Q: What does r2SCAN+rVV10 give for monoclinic Hf₀.₇₅Zr₀.₂₅O₂ (P21/c) missing 4.69% of its O atoms, with the resulting vacancies uncompensated (stress-free, one quasi-random Hf24Zr8O61 cell)?
A: The cell angle beta is 99.0 degrees and the volume/cation is 34.21 Å³.

Task: estimate the r2SCAN+rVV10 result for monoclinic HfO₂ (P21/c) missing 1.56% of its O atoms, with the resulting vacancies uncompensated (stress-free, Hf32O63 cell).
Answer: cell angle beta 99.2 degrees and volume/cation 34.17 Å³

Q: What does r2SCAN+rVV10 give for Gd,Si-codoped m-Hf₀.₅Zr₀.₅O₂ (P21/c), 6.25% Gd and 3.12% Si per cation site, compensating V_O on 1.56% of O sites (stress-free, one quasi-random Zr15Hf14Gd2SiO63 cell)?
A: The cell angle beta is 99.4 degrees and the volume/cation is 35.21 Å³.

Task: estimate the r2SCAN+rVV10 result for La,Ti-codoped m-HfO₂ (P21/c), 12.5% La and 6.25% Ti per cation site, compensating V_O on 3.12% of O sites (stress-free, one quasi-random Hf26La4Ti2O62 cell).
Answer: cell angle beta 98.3 degrees and volume/cation 35.22 Å³

Q: What does r2SCAN+rVV10 give for monoclinic (P21/c) ZrO2 with Y on 12.5% of the cation sites and compensating vacancies on 3.12% of the O sites, with the dopants filling adjacent cation planes in turn, normal to the polar phase's a axis (stress-free, Zr28Y4O62 cell)?
A: The cell angle beta is 98.8 degrees and the volume/cation is 35.76 Å³.

Q: What does r2SCAN+rVV10 give for monoclinic ZrO₂ (P21/c) missing 1.56% of its O atoms, with the resulting vacancies uncompensated (clamped to the polar phase's (001) plane at 0% biaxial strain, in its own lowest orientation, Zr32O63 cell)?
A: The cell angle beta is 98.6 degrees, the volume/cation is 34.72 Å³ and the average in-plane normal stress, (σ1 + σ2)/2, tension positive is -0.8 GPa.

Q: What does r2SCAN+rVV10 give for the P21/c monoclinic phase of Hf₀.₅Zr₀.₅O₂ with Cd dopants at 9.38% of cation sites and charge-neutralizing O vacancies at 4.69% of sites (stress-free, one quasi-random Zr15Hf14Cd3O61 cell)?
A: The cell angle beta is 98.4 degrees and the volume/cation is 34.93 Å³.

Q: What does r2SCAN+rVV10 give for the P21/c monoclinic phase of HfO₂ with Pb dopants at 3.12% of cation sites and charge-neutralizing O vacancies at 1.56% of sites (stress-free, one quasi-random Hf31PbO63 cell)?
A: The cell angle beta is 99.0 degrees and the volume/cation is 34.32 Å³.

Task: estimate the r2SCAN+rVV10 result for the P21/c monoclinic phase of Hf₀.₅Zr₀.₅O₂ with Sc dopants at 12.5% of cation sites and charge-neutralizing O vacancies at 3.12% of sites (clamped to the polar phase's (001) plane at -2% biaxial strain, in its own lowest orientation, one quasi-random Hf14Zr14Sc4O62 cell).
Answer: cell angle beta 98.0 degrees, volume/cation 33.54 Å³ and average in-plane normal stress, (σ1 + σ2)/2, tension positive -10.3 GPa

Task: estimate the r2SCAN+rVV10 result for the P21/c monoclinic phase of Hf₀.₅Zr₀.₅O₂ with Zn dopants at 6.25% of cation sites and charge-neutralizing O vacancies at 3.12% of sites (stress-free, one quasi-random Hf15Zr15Zn2O62 cell).
Answer: cell angle beta 99.4 degrees and volume/cation 34.57 Å³

Task: estimate the r2SCAN+rVV10 result for cerium-substituted P21/c ZrO₂ (6.25% of cation sites) with the dopants filling adjacent cation planes in turn, the planes stacked along the polar phase's b axis (stress-free, Zr30Ce2O64 cell).
Answer: cell angle beta 98.9 degrees and volume/cation 35.45 Å³

Q: What does r2SCAN+rVV10 give for monoclinic (P21/c) HfO2 with La on 6.25% of the cation sites and compensating vacancies on 1.56% of the O sites (stress-free, one quasi-random Hf30La2O63 cell)?
A: The cell angle beta is 98.7 degrees and the volume/cation is 34.78 Å³.